1. pristine GaAs(110) after adsorption of 2.2 HBr/nm², removal of one surface atom as GaBr3(g), 1.35 nm² supercell: RPBE//r2SCAN+rVV10 (remark: not checked against measurements; an upper bound) removal energy (at the easiest site found, with any ligands taken from the surface) 1.64 eV
2. rhodium (100) surface, bare before adsorption, with 0.9 × 10¹⁴ I atoms/cm² adsorbed, removal of one surface atom as Rh(g), 1.15 nm² supercell: r2SCAN+rVV10 (remark: not checked against measurements; an upper bound; its electronic state is in doubt) removal energy (at the easiest site found, with any ligands taken from the surface) 6.52 eV